Simulation summary

Formula, Case, Functional, Remark, Result
elementary step CHCCHCHCC* → CCHCHCC* + CH* on the Al-terminated D0₂₃-ZrAl3(110) slab, -, rev-vdW-DF2, not checked against measurements, reaction energy with each species adsorbed separately 0.16 eV
Si0.5Ge0.5(100)-(2×1):Cl (one Cl per dimer atom), "etch step (*Si)GeCl3 + *Ge-Cl → *Si + *Ge + GeCl4(g) (GeCl4 leaving, with a neighbour's Cl; once the site has reacted with 2 Cl2), at the Ge that starts bonded to Cl at 2.18, Cl at 2.18, Cl at 2.19, Cl at 2.78 and Si at 2.53 Å, whose 2.53 Å bond breaks, 1.22 nm² cell", HSE06-D3(BJ)//r2SCAN+rVV10 with a ωB97M-V cluster correction, not checked against measurements; includes the strain of a crowded layer; may include the relief of strain in an etched pit; one random arrangement of the alloy, "reaction energy to the adsorbed final state, before desorption -0.55 eV"
amorphous SiO2 with one OH group to six Si (modelled as Si36O75H6), "reaction Si-O + H2S → Si-SH + H-O of one molecule with one Si-O bond, at one 1.61 Å bond picked for a low product, with the attacked Si bonded to 4 O, and the leaving O to 2 Si at an angle of 141° to the bond", PBE0-D3(BJ) on r2SCAN+rVV10 geometries, the same calculation in r2SCAN+rVV10 missed its lab check on reaction energies; the glass is a bond-switching model, "energy of reaction from the separated gas molecule and glass, negative when energetically favored 0.10 eV"
dissociation of adsorbed SiH2I2 into SiH2I* and I* on the Ru/Si-terminated (110) surface of CsCl-type RuSi at an I precoverage of 5.1 nm⁻², 0.97 nm² of surface per periodic cell, r2SCAN+rVV10//rev-vdW-DF2, not checked against measurements, reaction energy with each species adsorbed separately -0.35 eV